DFT results

## GeS₇Sb₄ (P3̄m1)
evGW0 results
calculated band gap Eg: 0.68 eV

## Cu8Cd3Sn4MoTe8Se8 (Cm)
hybrid DFT (HSE06) results
calculated band gap Eg: 0.00 eV

## NiS₁₆Se₁₆Y₁₅ (P1)
hybrid DFT (HSE06) results
calculated band gap Eg: 0.83 eV

## LuMoO₄ (C2/c)
r2SCAN+U results
calculated band gap Eg: 1.20 eV

## Cu₂Se₂SnTe₂Zn (C2)
hybrid DFT (HSE06) results
calculated band gap Eg: 0.73 eV

## AcBi₃S₆ (P2₁/m)
hybrid DFT (HSE06) results
calculated band gap Eg: 1.91 eV

## Mn₁₂Nd (I4̄m2)
DFT (r2SCAN) results
remark: 4f levels left out
calculated band gap Eg: 0.00 eV

## MgP₂ (P4₁2₁2)
hybrid DFT (HSE06) results
calculated band gap Eg: 2.15 eV

## CuMn₆O₂₄P₇ (P2₁/m)
r2SCANh results
calculated band gap Eg: 4.25 eV

## AlNaP₃Sr₂ (C2/m)
hybrid DFT (HSE06) results
calculated band gap Eg: 0.97 eV

## Ba₈Ge₇O₂₄Si (P1)
hybrid DFT (HSE06) results
calculated band gap Eg: 5.45 eV

## Ga₄Sb₄TeZn (R3m)
DFT (r2SCAN) results
calculated band gap Eg: 0.47 eV

## B₂HfNi₅O₁₀ (Pnma)
r2SCAN+U results
calculated band gap Eg: 3.38 eV

## BiFeMnO₆Sr (R3)
hybrid DFT (HSE06) results
calculated band gap Eg: 2.61 eV

## SbTaZr (I4/mmm)
DFT (PBEsol) results
calculated band gap Eg: 0.00 eV

## alpha-dineodymium trisulfide
HSE06+D3 results
remark: 4f levels left out
calculated band gap Eg: 1.39 eV
lab value: Nd2S3 (phase not stated): band gap = 2.7 eV

## AlNaSe₂ (I4̄2d)
hybrid DFT (HSE06) results
calculated band gap Eg: 3.68 eV

## In₃Rh (P4₂/mnm)
hybrid DFT (HSE06) results
calculated band gap Eg: 0.00 eV

## triclinic CaGe₂O₅
hybrid DFT (HSE06) results
calculated band gap Eg: 4.71 eV

## calcium metavanadate (C2/m)
GW (G0W0@r2SCAN) results
calculated band gap Eg: 5.14 eV

## Te₂Y (P4/nmm)
r2SCAN+rVV10 results
calculated band gap Eg: 0.00 eV

## AsBi₃Te₃ (P2₁/m)
evGW0 results
calculated band gap Eg: 0.40 eV

## AlI₃Rb (P2₁/c)
an optimally tuned hybrid with spin-orbit coupling results
calculated band gap Eg: 4.96 eV

## AgCr₃O₈ (C2/m)
hybrid DFT (HSE06) results
calculated band gap Eg: 2.39 eV

## K2HfF6 (C2/c)
DD-RSH-CAM with spin-orbit coupling results
calculated band gap Eg: 12.95 eV

## MgHfN2 (I41/amd)
G0W0 with spin-orbit coupling results
calculated band gap Eg: 1.86 eV

## Ga₂P₄Sr₃ (C2/c)
hybrid DFT (HSE06) results
calculated band gap Eg: 1.76 eV

## Bi₂Pb₅S₈ (Cmcm)
DFT (r2SCAN) results
calculated band gap Eg: 0.82 eV

## Ca7CdIn16O32 (P-43m)
r2SCANh results
calculated band gap Eg: 3.31 eV

## AlTi₄ (Imma)
DFT (PBEsol) results
calculated band gap Eg: 0.00 eV

## Cd₂HgMg₂Se₅ (I4̄m2)
DD-r2SCANH with spin-orbit coupling results
calculated band gap Eg: 1.87 eV

## half-Heusler RhSbTi (F4̄3m), spin-unpolarized
r2SCAN+rVV10 results
calculated band gap Eg: 0.95 eV